First-principles data

[r²SCAN] Ba-Sr-Au-Sn compound BaSrAu2Sn in Cm: energy of formation = -0.80 eV per atom
[HSE] Fe-Pb compound Fe7Pb in I4/mmm (remark: doubtful: it includes the strain energy of another functional's geometry): energy of formation = 0.15 eV per atom
[GGA-PBEsol] PtRh3Al in Imm2: energy of formation = -0.38 eV per atom
[GGA-PBEsol] Ca3MgO12 in C2: energy of formation = -1.45 eV per atom
[DFT-LDA] Na3AsS4 in I-43m: energy of formation = -0.86 eV per atom
[MACE-MPA-0 (machine-learned potential)] chromium titanium zirconium nitride (Cr2TiZr2N5) in R3m: energy of formation = -1.17 eV per atom
[rVV10] C6H18N8O6Te2 in P-1: energy of formation = -0.47 eV per atom
[GGA-PBEsol] La-Pt-Al compound LaPtAl2 in Cmcm: energy of formation = -0.90 eV per atom
[GGA-PBEsol] Nb-Pt-Cu compound NbPtCu4 in F-43m: energy of formation = -0.17 eV per atom
[r²SCAN] Ag2InSbSe4 in Aem2: energy of formation = -0.31 eV per atom
[r²SCAN] Ti3Cu5 in Cmmm (remark: doubtful: it includes the strain energy of another functional's geometry): energy of formation = 0.00 eV per atom
[PET-OMAD-S (machine-learned potential)] sodium zinc aluminum selenide (NaZn2AlSe4) in Ama2: energy of formation = -0.73 eV per atom
[r²SCAN+rVV10] platinum molybdenum telluride (PtMoTe4) in C2/m: energy of formation = -0.17 eV per atom
[r²SCAN] WTi2Se6 in P-31m: energy of formation = -0.84 eV per atom
[r²SCAN-L] Yb-Cu compound YbCu2 in Fd-3m: energy of formation = -0.26 eV per atom
[GGA-PBEsol] MgZn5STe3Se2 in Pm: energy of formation = -0.60 eV per atom
[r²SCAN+SOC] Pd3Sb2S8 in P-3m1 (remark: doubtful: it includes the strain energy of another functional's geometry): energy of formation = -0.23 eV per atom
[GGA-PBEsol] Li2InGaSe2Te2 in Aem2: energy of formation = -0.67 eV per atom
[OFR2] Cu5NiSn2 in R3m (remark: doubtful: it includes the strain energy of another functional's geometry): energy of formation = 0.03 eV per atom
[BEEF-vdW] Nd-Zn-Al compound NdZnAl in P-62m (remark: doubtful: it includes the strain energy of another functional's geometry): energy of formation = -0.34 eV per atom
[AM05] H6NiO3F3 in R3m (remark: doubtful: it includes the strain energy of another functional's geometry): energy of formation = -1.22 eV per atom
[HSE] rubidium cobalt hydride (Rb3CoH6) in Fm-3m: energy of formation = -0.24 eV per atom
[RPA@r²SCAN] ordered Hf0.5Zr0.5SiAs in P4mm: energy of formation = -0.73 eV per atom
[PET-OMat-S (machine-learned potential)] V5Ru4Pt in P4/mmm: energy of formation = -0.21 eV per atom